Computed values

Crystal & Space group & Method & Result \\
\hline
Sc4InN5 & I4/m & GGA-PBE & lowest optical phonon at the zone centre (negative if imaginary) 160.7 cm⁻¹; mean electronic relative permittivity 9.956; long-wavelength refractive index (mean over directions) 3.155 \\
RuCo4 & C2/m & PET-OMat-S (machine-learned potential) & lowest optical phonon at the zone centre (negative if imaginary) 141.8 cm⁻¹ \\
ordered Ga$_{0.2}$Al$_{0.8}$P$_{0.6}$Sb$_{0.4}$ & R3m & SevenNet-0+D3(BJ) (machine-learned potential) & lowest optical phonon at the zone centre (negative if imaginary) 29.76 cm⁻¹ \\
TiMnSi$_2$ & Pmn2$_1$ & PET-OMat-S (machine-learned potential) & lowest optical phonon at the zone centre (negative if imaginary) 130.0 cm⁻¹ \\